Computed values

Formula & Case & Method & Remark & Result \\
\hline
transfer of the cyclo-CCHCHCHCH ligand from the Ni adatom of Ni(cyclo-CCHCHCHCH)* to the Ni(111) surface & - & rev-vdW-DF2 & the saddle has no imaginary mode on a rigid slab & Ni-C distance in the transition state (breaking bond) 3.09 Å; net Bader charge on the adsorbate in the transition state -0.43 e; zero-point correction to the forward barrier -0.03 eV \\
reaction Ni(CH2CHCH2)(Cp)* → Ni(CH2CHCH2)* + (Cp)* on Ni/Si-terminated NiSi(111) precovered with 13.0 Si per nm² & periodic surface cell of 1.16 square nanometres & rev-vdW-DF2 & DFT didn't follow the whole path & Ni-C distance in the transition state (breaking bond) 1.99 Å; magnitude of the transition state's imaginary frequency (rigid slab) 62 cm-1; net Bader charge on the adsorbate in the transition state -0.54 e; zero-point correction to the forward barrier -0.05 eV \\
Ni(CO)_ads → Ni_ads + CO_ads step on the Al/Ni-terminated NiAl(110) surface & - & rev-vdW-DF2 & - & Ni-C distance in the transition state (breaking bond) 2.75 Å; magnitude of the transition state's imaginary frequency (rigid slab) 142 cm-1; net Bader charge on the adsorbate in the transition state -1.00 e; zero-point correction to the forward barrier -0.02 eV \\
splitting of Ni(CO)₄* into Ni(CO)₃* and CO* on the NiSi₂(111) surface with silicon as the outermost layer & - & rev-vdW-DF2 & - & Ni-C distance in the transition state (breaking bond) 2.29 Å; magnitude of the transition state's imaginary frequency (rigid slab) 108 cm-1; net Bader charge on the adsorbate in the transition state -1.05 e; zero-point correction to the forward barrier -0.05 eV \\
elementary step Ni(CH₂CHCH₂)₂* → Ni(CH₂CHCH₂)* + CH₂CHCH₂* on Ni-terminated δ-phase Ni₂Si(100) (b < a < c setting) & - & rev-vdW-DF2 & - & Ni-C distance in the transition state (breaking bond) 2.66 Å; magnitude of the transition state's imaginary frequency (rigid slab) 128 cm-1; net Bader charge on the adsorbate in the transition state -0.51 e; zero-point correction to the forward barrier -0.03 eV \\